Within RPBE, Ti substituting for Al at the coincidence interface of Al3Sc(111) with N-terminated TiN(111) (one solute atom per 0.87 nm², matched at 1:4 surface cells, rotated by 0°, TiN strained by -3.4% and -3.4%) (remark: not checked against measurements; an idealized interface, with no sites tried inside the TiN) is found to have a min E_seg vs. substitutional solute in bulk Al3Sc (E_seg < 0: segregation favored) of -1.56 eV.
Ag substituting for Al at the Σ5 (310)[001] symmetric tilt grain boundary in L1_2-Al3Sc (solute at the most compressed Al site of the GB, 1 atom per 1.06 nm²) was studied in DFT-r2SCAN (remark: not checked against measurements), where its segregation energy relative to a substitutional site in bulk Al3Sc (negative = favorable segregation) equals -0.12 eV.
substitutional Ru_Sc at the coincidence boundary between Al3Sc (111) and two graphene sheets (substitution at the most open Sc site, coverage one solute per 0.87 nm², 3:16 surface-cell coincidence, twist 30°, graphene strained 1.8%/1.8%) was studied in r2SCAN+rVV10 (remark: not checked against measurements; an idealized interface, with no sites tried inside the graphene), where its segregation energy relative to a substitutional site in bulk Al3Sc (negative = favorable segregation) equals -1.18 eV.